With HISS, we obtain for PdPt5B2 (space group Immm) (on the lattice of PdNi5B2) a computed energy gap of 0.00 eV.
With HISS, we obtain for NiCo₃Ti₂Si₄ (space group C222) a computed energy gap of 0.00 eV.
With MS1, we obtain for ZrNa₂SeO₆ (space group R-3) (biaxial ε∥ = +2%, (0001) plane) a computed energy gap of 1.96 eV.
With r2SCAN+D3(BJ), we obtain for As₂SSe₂ (space group R-3m) (8 GPa) (remark: doubtful: the gap is so narrow that the bands may be crossed or inverted) a computed energy gap of 0.08 eV. Experiment gives As2SSe2 (amorphous) at ambient pressure an optical gap of 1.62 eV (298 K, glass; edge at 15% transmission, 0.178 cm thick (absorption about 8 cm-1), optical transmission).